Computed values

Ru5VTa4 (P4/mmm, No. 123) by DFT (r2SCAN) => elastic constant (C11) 416 GPa, elastic constant (C12) 164 GPa, elastic constant (C13) 210 GPa, elastic constant (C33) 354 GPa, elastic constant (C44) 69.2 GPa, elastic constant (C66) 66.0 GPa